compound & method & remark & work of separation to the crystal's plain, relaxed faces [J/m²] \\
\hline
the Σ3 (771)/(113)[1-10] asymmetric tilt grain boundary in diamond-cubic C & r2SCAN meta-GGA & not checked against measurements; a lower structure may exist; may depend on the cell's size & 9.31 \\
the Σ99 (557)[1-10] symmetric tilt grain boundary in diamond-cubic Si & r2SCAN meta-GGA & not checked against measurements; a lower structure may exist; may depend on the cell's size & 2.57 \\